Simulation summary

## BaAlSnH (space group P3m1), (11-20) surface, 9.1 Å film
vdW-DF-cx results
ionization energy: 3.9 eV

## Br4I2KRbTe (space group No. 8)
r²SCAN results
energy of mixing from K2TeBr4I2 and Rb2TeBr4I2 in the C2/m structure: 1.306 meV/atom

## BKNa2O3 (space group No. 59), substitutional Sr impurity at the Na site (Sr_Na), 1 out of 8
r2SCAN+D4 results
substitution energy: 0.9 eV

## Ir2Ni (space group No. 62)
r2SCAN+SOC results
computed band gap: 0.0 eV

## MoNbS2Se2 (space group No. 6)
LDA results
density of states within about 0.4 eV of the Fermi level: 0.383 states/eV per atom

## (001) Br6K2V surface (space group No. 12), 17.8 Å thick
HSE results
magnetic moment: 0.1 μB per atom

## (001) Co6Cu surface (space group No. 12), 14.7 Å thick
r²SCAN results
density of states within about 0.2 eV of the Fermi level: 0.768 states/eV per atom
spin polarisation near the Fermi level: -64.61 %
largest spin moment on one atom: 2.063 μB

## Pd2Se3Sn2Te5 (space group No. 1)
HSE results
computed band gap: 0.0 eV

## Cd3SeTe2 (space group No. 8), substitutional Sb impurity at the Te site (Sb_Te) (site 3 of 4), 1 out of 12
r²SCAN results
substitution energy: 1.8 eV

## Ru4FeGa5 (space group P4/mmm)
HSEsol results
computed band gap: 0.0 eV

## (100) B2Co2Hf surface (space group No. 139), 6.8 Å thick
r²SCAN results
work function: 4.6 eV

## Ni9SbSi2 (space group No. 123), neutral Sb-on-Ni antisite defect (Sb_Ni) (site 4 of 4), periodic cell with 48 atoms
r²SCAN results
mean outward shift of the defect site's first shell of neighbours: 0.121 Å
largest shift of a host atom: 0.336 Å